Computed values

When the (101) surface plane of tetragonal YPd2Ge2 [I4/mmm, No. 139] (terminated by Y over Pd and, on the other side, terminated by Pd over Ge) is calculated with r2SCAN, the mean surface energy is 1.34 J/m² and the mean tensile surface stress averaged over directions is 0.9 N/m.

We ran r2SCAN on the magnesium-magnesium pair (Mg_Ti–Mg_Ti) in rutile TiO2 (remark: sensitive to the host's soft mode) and found that its metastable transition level above valence band (-1/-2) is -0.05 eV and its metastable transition level above valence band (-2/-3) is -0.17 eV.

When the (0001) surface plane of rhombohedral LiRhF6 [R-3, No. 148] (terminated by a half layer of Li over 3 F, from the bulk band edges) is calculated with HSE06, the ionization energy is 10.55 eV.

When the (110) surface plane of cubic Cd8Te7Se [F-43m, No. 216] (terminated by a half layer of Cd4Te4 over Cd4Te3Se) is calculated with r2SCAN+rVV10, the outer atoms move out from slab middle (Te) is 0.18 Å.

When the (10-1) surface plane of monoclinic Ti6C5 [C2/m, No. 12] (terminated by Ti over Ti4C5) is calculated with r2SCAN, the work function is 3.93 eV.

When a chlorine-for-oxygen substitution in minrecordite CaZn(CO3)2 is calculated with r2SCAN with HSE06 band edges, the transition level above valence band (+1/0) is 3.99 eV, the transition level below conduction band (+1/0) is 2.19 eV, the transition level above valence band (0/-1) is 4.00 eV and the transition level below conduction band (0/-1) is 2.18 eV.

When a lanthanum-for-mercury substitution in tetragonal Hg3CdS4 [I-42m, No. 121] (Wyckoff position 4d (0, 0.5, 0.25)) is calculated with HSE06, the transition level above valence band (+1/0) is 0.82 eV and the transition level below conduction band (+1/0) is 0.00 eV.

When the silicon vacancy in monoclinic Cu2MgSiSeS3 [Cm, No. 8] (in the growth regime where the defect forms most readily) is calculated with r2SCAN with HSE06 band edges (remark: further charges may be stable), the formation energy with Fermi level in mid gap is 3.18 eV.

We ran HSE06 on the mercury vacancy in tetragonal HgZnTe2 [P-4m2, No. 115] and found that its transition level above valence band (0/-2) is 0.27 eV and its transition level below conduction band (0/-2) is 0.70 eV.

When a random solid solution of Mg0.114Cd0.886Te [F-43m, No. 216] is calculated with HSE06, the calculated band gap with spin-orbit coupling is 1.50 eV and the calculated gap bowing is 0.16 eV.

When W as a dilute alloying solute in cubic Mn [P4132, No. 213] is calculated with r2SCAN (remark: it replaces Mn), the heat of solution from its element is 0.77 eV, the change of volume is 1.6 Å³ per solute atom and the solute moment is 0.3 μB.

When interstitial H in pyrite-type MgTe2 [Pa-3] is calculated with HSE06, the transition level above valence band (+1/-1) is 0.80 eV and the transition level below conduction band (+1/-1) is 1.02 eV.